Q: What does r2SCAN meta-GGA give for the (301) surface plane of Ni₄Si₇Ti₄ [I4/mmm] (NM calculation)?
A: The surface energy is 1.99 J/m².

Task: estimate the r2SCAN meta-GGA result for the (112̄2) surface plane of Ag₂BaO₂ [P3̄m1] (remark: perhaps lowered by a distortion).
Answer: surface energy 0.35 J/m²

Task: estimate the r²SCAN+rVV10 result for the (111) surface plane of silver selenate (Ag₂SeO₄) [Fddd].
Answer: surface energy 0.51 J/m²

Q: What does r2SCAN meta-GGA give for the (130) surface plane of clinopyroxene cobalt metagermanate?
A: The surface energy is 1.06 J/m².

Task: estimate the r2SCAN meta-GGA result for the (110) surface plane of Co₂MnSi [Imm2].
Answer: surface energy 2.17 J/m²

Task: estimate the r2SCAN meta-GGA result for the (111) surface plane of A15 GeV₃.
Answer: surface energy 2.36 J/m²

Task: estimate the r2SCAN meta-GGA result for the (110) surface plane of ordered Ba₀.₅Sr₀.₅S [P4/mmm].
Answer: surface energy 0.37 J/m²

Q: What does r2SCAN meta-GGA give for the (311̄) surface plane of C₂SbTh₂ [C2/c]?
A: The surface energy is 0.76 J/m².

Task: estimate the r2SCAN meta-GGA result for the (100) surface plane of AlHf₂Nb [Fm3̄m].
Answer: surface energy 2.06 J/m²

Q: What does r2SCAN meta-GGA give for the (100) surface of Hf2Co [Fd-3m] (no spin)?
A: The surface energy is 2.07 J/m².

Q: What does r2SCAN meta-GGA give for the (100) surface plane of C₈KO₈Y [P4/mcc] (remark: may be polar)?
A: The surface energy is 0.48 J/m².

Task: estimate the r²SCAN+rVV10 result for the (20-1) surface of alacránite (As8S9) [P2/c].
Answer: surface energy 0.20 J/m²

Q: What does r2SCAN meta-GGA give for the (10-10) surface of Hf6NiGa2 [P-62m] (no spin)?
A: The surface energy is 2.05 J/m².

Q: What does r2SCAN meta-GGA give for the (331) surface plane of half-Heusler CoNbSb [F4̄3m]?
A: The surface energy is 1.22 J/m².

Task: estimate the r2SCAN meta-GGA result for the (022̄1) surface plane of Al₃Ca₂Si [R3̄m].
Answer: surface energy 0.96 J/m²

Q: What does r²SCAN+rVV10 give for the (101̄7) surface plane of BiRbS₂ [R3̄m]?
A: The surface energy is 0.43 J/m².